monoclinic-phase HfO2 (P21/c) with 6.25% of anion sites occupied by S, stress-free, Hf32O60S4 cell / r2SCAN (remark: not checked against measurements) / shortest edge of the pseudocubic cell: 5.172 Å / middle edge of the pseudocubic cell: 5.228 Å / longest edge of the pseudocubic cell: 5.277 Å
m-HfO2 in P21/c co-substituted on the anion sublattice by N (3.12%) and H (3.12%), stress-free, Hf32O60N2H2 cell / r²SCAN+rVV10 (remark: not checked against measurements) / shortest edge of the pseudocubic cell: 5.104 Å / middle edge of the pseudocubic cell: 5.170 Å / longest edge of the pseudocubic cell: 5.278 Å
centrosymmetric orthorhombic (Pbcn) HfO2 with Si dopants on 3.12% and Sn dopants on 3.12% of the metal sites, stress-free, one quasi-random Hf30SiSnO64 cell / r2SCAN (remark: not checked against measurements) / shortest edge of the pseudocubic cell: 4.883 Å / middle edge of the pseudocubic cell: 5.192 Å / longest edge of the pseudocubic cell: 5.708 Å
polar orthorhombic (Pca21) ZrO2, clamped to the polar phase's (101) plane at +2% biaxial strain, in its own lowest orientation / r²SCAN+rVV10 (remark: not checked against measurements) / shortest edge of the pseudocubic cell: 5.091 Å / middle edge of the pseudocubic cell: 5.162 Å / longest edge of the pseudocubic cell: 5.281 Å
Mg-doped tetragonal (P42/nmc) Hf0.25Zr0.75O2 with Mg on 6.25% of cation sites and compensating vacancies on 3.12% of O sites, stress-free, one quasi-random Zr23Hf7Mg2O62 cell / r²SCAN+rVV10 (remark: not checked against measurements) / shortest edge of the pseudocubic cell: 5.072 Å / middle edge of the pseudocubic cell: 5.078 Å / longest edge of the pseudocubic cell: 5.157 Å
antipolar orthorhombic (Pbca) Hf0.5Zr0.5O2 with Sr on 3.12% of the cation sites and Ta on 6.25% of the cation sites, stress-free, one quasi-random Zr15Hf14Ta2SrO64 cell / r²SCAN+rVV10 (remark: not checked against measurements) / shortest edge of the pseudocubic cell: 5.019 Å / middle edge of the pseudocubic cell: 5.075 Å / longest edge of the pseudocubic cell: 5.246 Å
tetragonal (P42/nmc) HfO2 with Se on 3.12% of the anion sites, stress-free, Hf32O62Se2 cell / LDA (remark: not checked against measurements; the tetragonal cell is distorted, and is tetragonal only on average) / shortest edge of the pseudocubic cell: 5.059 Å / middle edge of the pseudocubic cell: 5.082 Å / longest edge of the pseudocubic cell: 5.192 Å
HfO2:Tm (6.25 cat%) in the monoclinic P21/c phase with compensating V_O on 1.56% of sites, stress-free, one quasi-random Hf30Tm2O63 cell / PBEsol (remark: not checked against measurements) / shortest edge of the pseudocubic cell: 5.115 Å / middle edge of the pseudocubic cell: 5.190 Å / longest edge of the pseudocubic cell: 5.283 Å